DFT results

At the HSE06 level, orthorhombic potassium magnesium sulfide K2MgS2 in Ibam shows a computed band gap of 3.9 eV.
At the r2SCAN+rVV10 level, monoclinic bismuth scandium telluride BiSc3Te3 in P2_1/m shows an energy of formation of -1.2 eV per atom.
According to r²SCAN, the (11-20) surface plane of rhombohedral Mn2Fe5Al intermetallic in R-3m has a surface energy of 2.0 J/m².
At the r²SCAN level, the rhombohedral tantalum carbide Ta3C2 (01-15) surface in R-3m shows a surface energy of 2.2 J/m².
At the r²SCAN level, orthorhombic calcium niobium oxide Ca3NbO6 in Cmc2_1 shows a bulk modulus of 77 GPa.
At the r2SCAN+rVV10 level, trigonal palladium germanide Pd25Ge9 in P-3 shows a ratio of the second-greatest to the greatest of the three principal plasma energies of 1, a share of sunlight that a flat surface absorbs of 38 %, a transmittance of daylight through a film 10 nm thick of 24 %, a plasmonic quality −ε1/ε2 at 633 nm of 0.28, a reflectance at 633 nm of 61 % and a contrast of the reflectance between polarisations at 633 nm of 1 points.
According to PBEsol, cubic TbPdCu4 intermetallic in F-43m has a logarithmic mean energy of the phonons that couple of 14.5 meV and a product of λ and the phonons' mean square energy of 94 meV².
At the r²SCAN level, cubic copper manganese sulfide CuMn2S4 in Fd-3m shows a net moment of 1.0 μB per atom.